formula, symmetry, system, theory, remark, result
ordered W0.5Mo0.5O3, #6, +1.2% biaxial strain parallel to (001), optB88-vdW, doubtful, hole mass (harmonic mean over directions) 1.800 m_e
ScCu2AlO4, #12, -, LDA, doubtful: it includes the strain energy of another functional's geometry, energy of formation -2.44 eV per atom
Cd7MgSe8, P3m1, -, PBEsol, -, volume 28.0 Å³ per atom
YGa4N5, R-3m, -, LDA, -, theoretical smallest direct gap 0.521 eV
ordered ZnS0.25Se0.75, #6, -, PBEsol, -, density 5.098 g/cm³; mean distance to the nearest neighbour 2.382 Å; lattice constant a 6.456 Å; lattice constant b 3.933 Å; lattice constant c 6.807 Å; β of the conventional cell 90.02 °
In3AlGa2P6, #157, -, r2SCAN, -, elastic constant C13 37.56 GPa; elastic constant C33 166.1 GPa; elastic constant C44 34.52 GPa; Poisson's ratio (Hill average) 0.268; Vickers hardness (empirical estimate) 6.307 GPa; longitudinal speed of sound in a polycrystal 5.604 km/s
BaPbHf2O6, P4/mmm, -, r²SCAN+rVV10, -, energy of formation -3.25 eV per atom
GeSb2Se2Te2, #160, -, PW91, doubtful, density of states within about 0.2 eV of the Fermi level 0.144 states/eV per atom
ordered Ga0.75Al0.25Te0.125Se0.875, #156, P = 2 GPa, PBE+D3(BJ), -, hole mass (harmonic mean over directions) 0.276 m_e
Gd2Pd2Ge, #43, -, PBE+U, -, largest spin moment on one atom 7.020 μB
ordered Si0.625Ge0.375, #215, -1.2% biaxial strain parallel to (111), PBE0@PBE, -, theoretical band gap 1.56 eV
Sc2AlN3, #164, "+2.4% [0001] uniaxial strain, lateral dimensions fixed", HSE06, -, theoretical smallest direct gap 2.989 eV